Computed values

Compound  Symmetry  Method  Result
Ga3MoSc2  R-3m  DFT (PBEsol)  second-order elastic constant C33 244.3 GPa; second-order elastic constant C44 80.41 GPa; highest Γ-point phonon frequency of the simulation cell 327.3 1/cm; Poisson's ratio (Voigt–Reuss–Hill average) 0.260; isotropic aggregate V_P 5.689 km s⁻¹; polycrystalline transverse sound velocity 3.238 km s⁻¹
Ni2P2Sc  I4/mmm  DFT (PBEsol)  second-order elastic constant C33 307.5 GPa; second-order elastic constant C44 98.04 GPa; directionally averaged bare plasma frequency 4.010 eV; unscreened plasma energy in the basal plane 3.850 eV; ω_p ∥ c 4.311 eV; direction-averaged ρλ 16.40 10⁻¹⁶ Ω m²
AlPtSr  P-62m  hybrid DFT (HSE06)  second-order elastic constant C33 141.0 GPa; second-order elastic constant C44 44.15 GPa; Poisson's ratio (Voigt–Reuss–Hill average) 0.406; isotropic aggregate V_P 3.463 km s⁻¹; polycrystalline transverse sound velocity 1.381 km s⁻¹; elastic Debye temperature θ_D 166.6 K
B2CoLaNi  I-4m2  DFT (PBEsol)  second-order elastic constant C33 191.9 GPa; second-order elastic constant C44 81.77 GPa; directionally averaged bare plasma frequency 4.003 eV; unscreened plasma energy in the basal plane 3.494 eV; ω_p ∥ c 4.865 eV; direction-averaged ρλ 13.94 10⁻¹⁶ Ω m²
Mg2P2Sr  P-3m1  DFT (r2SCAN)  second-order elastic constant C33 109.6 GPa; second-order elastic constant C44 49.32 GPa; Poisson's ratio (Voigt–Reuss–Hill average) 0.194; isotropic aggregate V_P 6.475 km s⁻¹; polycrystalline transverse sound velocity 3.989 km s⁻¹; elastic Debye temperature θ_D 459.6 K
Hg2Mg2S3Se  P3m1  DFT (PBEsol)  second-order elastic constant C33 83.66 GPa; second-order elastic constant C44 12.99 GPa; Poisson's ratio (Voigt–Reuss–Hill average) 0.372; isotropic aggregate V_P 3.803 km s⁻¹; polycrystalline transverse sound velocity 1.714 km s⁻¹; elastic Debye temperature θ_D 197.5 K
Ir4Mg3Ta  P4/mmm  DFT (PBEsol)  second-order elastic constant C33 272.2 GPa; second-order elastic constant C44 116.7 GPa; Poisson's ratio (Voigt–Reuss–Hill average) 0.275; isotropic aggregate V_P 4.779 km s⁻¹; polycrystalline transverse sound velocity 2.663 km s⁻¹; elastic Debye temperature θ_D 359.2 K
AgGa2Ta  P4/mmm  hybrid DFT (HSE06)  second-order elastic constant C33 222.8 GPa; second-order elastic constant C44 55.05 GPa; Poisson's ratio (Voigt–Reuss–Hill average) 0.310; isotropic aggregate V_P 4.530 km s⁻¹; polycrystalline transverse sound velocity 2.377 km s⁻¹; elastic Debye temperature θ_D 313.0 K